- monoclinic HfO2 [P21/c, No. 14], N–H defect pair (N_i–H_i), charge -1, spin 1/2, about C1 symmetry, nucleus: Hf with 7 O at 2.12 to 2.30 Å, 1 N at 2.21 Å and 1 H at 2.45 Å, 2.21 Å from the atom with the most spin: hybrid DFT (HSE06) (remark: this charge is never the stable one; the isotropic part lacks core polarization) principal component of A(¹⁷⁷Hf) with the smallest absolute value -23.2 MHz, ¹⁷⁷Hf principal hyperfine coupling constant (middle by magnitude) -23.8 MHz, hafnium-177 hyperfine interaction tensor eigenvalue farthest from zero -25.1 MHz